Computed values

Q: What does DFT-r2SCAN give for yttrium nickel platinum silicide (Y2NiPt4Si3) in P-4m2, #115?
A: The states at Fermi level with spin-orbit coupling is 0.62 per eV per atom and the cohesive energy with spin-orbit coupling is 5.77 eV/atom.